gaseous [(AlH3)2]⁻, doublet, rearranged, anion of: aluminium trihydride dimer; ωB97X-D3(BJ); least positive Hirshfeld charge on one Al atom: 0.01 e; most positive Hirshfeld charge on one Al atom: 0.20 e; least positive Hirshfeld charge on one H atom: -0.22 e; most positive Hirshfeld charge on one H atom: -0.15 e; lowest Hirshfeld spin population on one Al atom: 0.06; highest Hirshfeld spin population on one Al atom: 0.80